compound & system & theory & remark & result \\
\hline
aqueous cleavage of the Si-O bond of Si(OH)3-OB(OH)3⁻ (a cluster model of borosilicate glass) by F⁻ with NH4⁺ & 3 more waters included explicitly, 1 mol dm⁻³ etchant with its components already associated, proceeds associatively & ωB97M-V/C-PCM//B3LYP-D4 & this method missed its lab check; in ωB97M-V/SMD it lies below a neighboring minimum, so is no barrier from that side & free energy of the hydrogen-transfer transition state TS2 with respect to the isolated reactants at 25 °C 22.5 kJ/mol \\
Sn–N bond cleavage in SnF3-NHSn(OH)3 (a cluster model of an oxidized tin nitride surface) by HF in aqueous solution & 3 added explicit waters, c(etchant) = 1 mol/L, via initial addition of the new group to the metal & ωB97M-V/SMD//B3LYP-D4 & this method missed its lab check; no saddle was found, so a constrained structure stands in for it; includes the metal's uptake of water; the metal may hold too few waters; forms with a further bridge, which can be much lower, were left out & relative free energy of TS2 at 25 °C (Sn-N cleavage, separated reactants taken as zero) -98.4 kJ/mol \\
the aqueous oxidation of the Ge-Si bond of Ge(OH)2-Si on an edge of a ten-atom cage cut from silicon and capped with H, as on a (100) face, with Si elsewhere (a cluster model of SiGe) by H2O2 & 3 further explicit waters, etchant at 1 mol/L, multistep oxidation & ωB97M-V/SMD//B3LYP-D4 & this method missed its lab check; in ωB97M-V/SMD it lies below a neighboring minimum, so is no barrier from that side & G(TS2) − G(separated reactants) for Ge–Si bond breaking with H transfer at 25 °C 50.4 kJ/mol \\
H3PO4-assisted hydrolysis of the Si–O bond in Si(CH3)3-OH (a low-k organosilicate cluster model) in aqueous solution & 3 added explicit waters, c(etchant) = 1 mol/L, along the associative path & ωB97M-V/C-PCM//B3LYP-D4 & this method missed its lab check; in ωB97M-V/SMD it lies below a neighboring minimum, so is no barrier from that side & G(TS2) − G(separated reactants) for Si–O bond breaking with H transfer at 25 °C 81.9 kJ/mol \\